Simulation summary

Task: estimate the HSE06@PBE result for Al4P3As [Amm2, no. 38].
Answer: calculated largest energy gap near the Fermi level 2.051 eV and calculated energy of the lowest unoccupied state relative to the highest occupied state 2.051 eV

When undoped Ta2O5 (phase not stated) is measured, the band gap is 3.9 eV.
Q: What does WC give for a N atom occupying an O lattice site (site 1 of 3) in Ta2O5 [Cmmm, no. 65] (20% N)?
A: The calculated largest energy gap near the Fermi level is 0.750 eV and the calculated energy of the lowest unoccupied state relative to the highest occupied state is 0.000 eV.